Calculated properties

dimer-reconstructed Si(100)-(2×1) surface with each dimer atom capped by one H, etch step H2O2(g) → H2O (near the surface, with no covalent bond to it) + O (on its neighbour Si and a further Si), with the surface's Si-Si parted (the first reaction of H2O2 near the Si-Si back bond of (*Ge)(*Si)(*SiH)SiH; Ge in place of one of the site's Si neighbours), simulation cell with a 1.18 nm² cross-section parallel to the surface by HSE06-D3(BJ)//r2SCAN+rVV10 with a ωB97M-V cluster correction (remark: not checked against measurements) -> E_ads of the reactant prior to reaction (more negative = stronger binding) -0.25 eV, reaction energy ΔEr from the isolated reactants to the product -5.04 eV